Ru8Co in I4/mmm (on the lattice of Fe8Co) was studied in GAM, where its magnetic moment equals 0.5 μB per atom.